When the reaction Mo(NH3)* → Mo* + NH3* on Mo/N-terminated β-Mo2N(001) is calculated with rev-vdW-DF2, the Mo-N distance in the transition state (breaking bond) is 2.62 Å, the magnitude of the transition state's imaginary frequency (rigid slab) is 167 cm-1, the net Bader charge on the adsorbate in the transition state is 0.01 e and the zero-point correction to the forward barrier is -0.04 eV.
When the reaction MoCp(CO)(NO)* → MoCp(CO)* + NO* on Mo(111) is calculated with rev-vdW-DF2 (remark: the saddle has no imaginary mode on a rigid slab), the Mo-N distance in the transition state (breaking bond) is 3.15 Å, the net Bader charge on the adsorbate in the transition state is -2.93 e and the zero-point correction to the forward barrier is -0.14 eV.
When the reaction Mo(N(CH3)2)4* → Mo(N(CH3)2)3* + N(CH3)2* on Si-terminated tetragonal MoSi2(112) precovered with 6.1 Cl per nm² (1.65 nm² cell) is calculated with rev-vdW-DF2 (remark: the surface itself rearranges; the layer rearranges into a higher form than its reference, and a lower one may exist; the search may have missed a lower arrangement of the layer; may include a further rebuilding of the surface), the Mo-N distance in the transition state (breaking bond) is 3.29 Å, the magnitude of the transition state's imaginary frequency (rigid slab) is 112 cm-1, the net Bader charge on the adsorbate in the transition state is -0.37 e and the zero-point correction to the forward barrier is 0.17 eV.
When the reaction Mo(CH3C(CH2)(CH3)N)((CH3)3CN)(N(CH3)2)2* → Mo((CH3)3CN)(N(CH3)2)2* + CH3C(CH2)(CH3)N* on Si-terminated Mo3Si(110) is calculated with rev-vdW-DF2, the Mo-N distance in the transition state (breaking bond) is 2.72 Å, the magnitude of the transition state's imaginary frequency (rigid slab) is 124 cm-1, the net Bader charge on the adsorbate in the transition state is -2.52 e and the zero-point correction to the forward barrier is -0.04 eV.